Calculated properties

At the RPBE on r2SCAN geometries level, Be substituting for Ti in amorphous TiN (averaged over the different sites) (remark: not checked against measurements; a learned potential made the glass; only 2 sites gave a value; sites were chosen for an easy hop of the host's atom) shows a vacancy binding energy, Eb, with a neighbouring Ti vacancy (positive if attractive) of -0.15 eV.

According to r2SCAN+rVV10, GaN(10-10) with one NH2 on each top Ga and one H on each top N, with adsorbed PH3 (molecularly adsorbed at 1.01 per nm²) has a shortest nonbonded P···N distance between adsorbate P and surface N of 3.26 Å and a maximum change in P–H bond length upon adsorption of 0.006 Å.

According to HSE06 on r2SCAN geometries, an O atom (neighbours Ga at 1.86 Å (which has 4 O), Ga at 1.96 Å (4 O), In at 2.06 Å (6 O); 3.01 Å from the defect) at an O vacancy with one H 2.1 Å away (charge -1; as H on metal; the missing O was bonded to 2 In and 1 Ga; the metals nearest to the vacant site are Ga at 1.6 Å, In at 2.0 Å, In at 2.2 Å, In at 3.7 Å and Ga at 3.7 Å) in amorphous oxide of In and Ga in the atomic ratio 1:1 (remark: such values missed their lab check; a learned potential made the glass; it may ionize in a larger cell; metals trap two of the electrons, and in HSE06 such forms are almost never as stable as charge +1) has a ¹⁷O QCC (C_Q) of 6.04 MHz and a quadrupolar asymmetry parameter ηQ of 0.28.

According to transition-state theory on PBEsol, a single Sn adatom at an A step (with a square microfacet) of Ti(0001) (remark: the same calculation in r2SCAN+rVV10 missed its lab check on barriers) has an edge-diffusion jump rate per path along the base of the step at 25 °C of 3.4e+08 s⁻¹, an edge-diffusion jump rate per path along the base of the step at 100 °C of 1.9e+09 s⁻¹, an edge-diffusion jump rate per path along the base of the step at 250 °C of 1.3e+10 s⁻¹ and an edge-diffusion jump rate per path along the base of the step at 400 °C of 3.9e+10 s⁻¹.

According to DD-r2SCAN, the H(i)-C(O) associate in monoclinic Ga2O3 (3-coordinate O site, mean O–Ga bond length 1.91 Å, spin-only moments 0 μB (charge +3) and 1 μB (charge +2), charge +3 in a higher-lying local minimum) (remark: it has rearranged away from the named sites; one charge is never the lowest (negative U); such barriers missed their lab check, and real ones can be far lower) has a Marcus activation energy for electron capture by the defect in charge state +3 of 0.28 eV.

At the harmonic transition-state theory on rev-vdW-DF2 level, the reaction CH2CCH2* → CH2CCH* + H* on Mo/Si-terminated tetragonal MoSi2(110) (remark: this method missed its lab check on barriers) shows a log10 k_fwd (s⁻¹) at 200 °C of 8.1, a log10 k_fwd (s⁻¹) at 300 °C of 9.1, a log10 k_fwd (s⁻¹) at 400 °C of 9.7, a log₁₀(k_−1/s⁻¹), reverse step, per site with θ = 1 for each reacting adsorbate, T = 300 °C of 9.1 and a common logarithm of the reaction probability per molecule striking the surface from the gas at 300 °C of 0.0.

According to HSE06-D3(BJ)//r2SCAN+rVV10, the ligand transfer F* + NbCl5 → Cl* + NbFCl4, which hands Cl to the added Al atom (originally bonded to 5 F) on α-AlF3(01-12) plus one AlF3 unit (1.92 nm² surface cell) (remark: not checked against measurements) has a ΔE_min of the bound states found relative to the separated reactants of -1.80 eV and a reaction energy from the strongest-bound state located to the separated products of 1.88 eV.

At the harmonic transition-state theory on r2SCAN+rVV10//rev-vdW-DF2 level, CO* → C* + O* on CO-precovered Mo(321) (9.0 CO/nm²) (surface cell area 1.11 nm²) (remark: the same calculation in rev-vdW-DF2 missed its lab check on clean surfaces' barriers; the surface itself rearranges; the layer rearranges into a lower form than its reference; the layer has a lower arrangement that the search missed; counts from the reactant's rearranged layer; the search may have missed a lower arrangement of the layer; no saddle was found on the path) shows a log10 k_fwd (s⁻¹) at 200 °C of 12.9, a log10 k_fwd (s⁻¹) at 300 °C of 13.0 and a log10 k_fwd (s⁻¹) at 400 °C of 13.1.

According to transition-state theory on HSE06//r2SCAN+rVV10 with r2SCAN+rVV10's prefactor, a lone iron adatom on monolayer WS2 (remark: the same calculation in r2SCAN+rVV10 missed its lab check on barriers; assumes that the spin changes freely along the path) has an adatom hop rate per path along the easy diffusion direction at 25 °C of 870 s⁻¹, an adatom hop rate per path along the easy diffusion direction at 100 °C of 85000 s⁻¹, an adatom hop rate per path along the easy diffusion direction at 250 °C of 1.6e+07 s⁻¹ and an adatom hop rate per path along the easy diffusion direction at 400 °C of 2.9e+08 s⁻¹.

At the HSE06 on r2SCAN geometries level, an O atom (bonded to 2 In and 1 Ga; 2.88 Å from the defect) at an O vacancy holding one H (charge -1; as H on metal; the missing O was bonded to 3 Ga; nearest metals Ga at 1.8 Å, Ga at 1.8 Å, Ga at 2.0 Å, Ga at 3.3 Å and Ga at 3.6 Å) in amorphous oxide of In and Ga in the atomic ratio 1:5 (remark: such values missed their lab check; a learned potential made the glass; metals trap two of the electrons, and in HSE06 such forms are almost never as stable as charge +1) shows a ¹⁷O QCC (C_Q) of 4.56 MHz.

At the r2SCAN molecular dynamics level, one impact of a neutral 5 eV H atom on restructured bare β-Si3N4(0001) surface (incidence angle 0° from the normal, aimed 0.1 Å from the highest Si, line passing an Si (0.6 Å below the top) at 0.10 Å and an N (at the top) at 1.66 Å, 0 K, depths below the host's topmost atom, negative if above) (remark: one trajectory, not a mean) shows an E_kin of the projectile at 12.2 fs of 4.60 eV and an E_kin of the projectile at 14.3 fs of 4.54 eV.

At the PBE0-D3(BJ)/SMD//B3LYP-D4 level, the aqueous cleavage of the Si-N bond of Si(OH)2F-NHSiH3 (a cluster model of silicon nitride) by F⁻ with NH4⁺ (3 further explicit waters, etchant at 1 mol/L, its parts already together, associative path) (remark: this method missed its lab check; the change with temperature is unreliable; ωB97M-V's Si-N barriers are far below those from measured etch rates) shows a common logarithm of the transition-state theory (TST) rate per bond per second with 1 molar pre-associated etchant at 80 °C of 7.1.

At the r2SCAN with a full core hole level, an O atom (of a hydroxyl; neighbours In at 2.17 Å (which has 6 O), In at 2.25 Å (6 O), In at 2.25 Å (5 O); H at 0.987 Å; 0.99 Å from the defect) at interstitial H (charge +1; as a hydroxyl; nearest metals In at 2.6 Å, In at 2.7 Å, In at 2.7 Å, In at 2.8 Å and In at 2.8 Å) in amorphous oxide of In and Zn in the atomic ratio 5:1 (remark: such values missed their lab check; a learned potential made the glass) shows a shift in the O K-edge absorption threshold with respect to the same atom without the defect of 2.37 eV and an O K-edge XANES centroid shift (same atom, with defect minus without) of 0.99 eV.

According to r2SCAN+rVV10//rev-vdW-DF2, the reaction TiCl4* → TiCl3* + Cl* on Al-terminated γ-TiAl(110) precovered with 8.8 H per nm² (surface cell area 1.37 nm²) (remark: the same calculation in rev-vdW-DF2 missed its lab check on clean surfaces' barriers; the energy of spin polarization is rev-vdW-DF2's; the slab's lower magnetic state isn't used) has an energy barrier for the surface reaction from the adsorbed initial state of 0.52 eV, a transition-state energy relative to the gas-phase reactant of -2.05 eV and a transition-state energy relative to that on the clean surface, both referenced to the gas phase of -0.09 eV.

At the r²SCAN level, an O atom (bonded to 4 Zn; 2.80 Å from the defect) at an O vacancy holding one H (charge -1; as H on metal; the missing O was bonded to 4 Zn; nearest metals Zn at 1.9 Å, Zn at 1.9 Å, Zn at 2.0 Å, Zn at 2.5 Å and In at 3.0 Å) in amorphous oxide of In and Zn in the atomic ratio 1:5 (remark: not checked against measurements; a learned potential made the glass; it may ionize in a larger cell; metals trap two of the electrons, and in HSE06 such forms are almost never as stable as charge +1; without the cell's charged background, about 0.2 eV higher per unit of positive charge; with the core hole its sign may differ) shows an initial-state O 1s core-level binding energy shift relative to the O average in the defect-free film of -0.19 eV and an initial-state chemical shift of the O 1s XPS binding energy from the same atom's defect-free value of 0.16 eV.

At the r²SCAN level, the O(P)-Cd(Ga) associate in zinc-blende GaP (charge 0, atom: Cd with 3 P at 2.50 Å and 1 O at 2.59 Å, part of the defect) shows a QTAIM atomic charge of Cd in the ground state of 0.66 e.